1. wurtzite AlN (P63mc), Hg on Al's site, charge +1, spin 1, about Cs symmetry, nucleus: Al with 4 N at 1.87 to 1.92 Å, 1.92 Å from the atom with the most spin: r2SCAN on HSE06 geometries (remark: the isotropic part lacks core polarization) isotropic component of the aluminum-27 hyperfine interaction -9.04 MHz, ²⁷Al anisotropic hyperfine constant b (A∥ = a + 2b) 0.48 MHz
2. theta-Al<sub>2</sub>O<sub>3</sub>, Hf<sub>Al</sub>–Hf<sub>Al</sub> pair, charge +1, spin 1/2, on the Al site with 6 O at a mean 1.93 Å and the Al site with 6 O at a mean 1.93 Å, about Cs symmetry, nucleus: Al with 6 O at 1.83 to 2.05 Å, 3.15 Å from the atom with the most spin: PBEsol on HSE06 geometries (remark: the isotropic part lacks core polarization) isotropic component of the aluminum-27 hyperfine interaction 9.73 MHz, ²⁷Al anisotropic hyperfine constant b (A∥ = a + 2b) 0.47 MHz